Computed values

crystal & space group & system & method & d_min(B–Si), q = -1 [Å] & displacement of B from the lattice site in charge state -1 [Å] \\
\hline
tetragonal GeSi3 & P-4m2 & B substituting for Ge (BGe), chemically ordered alloy & hybrid DFT (HSE06) & 2.08 & 0.01 \\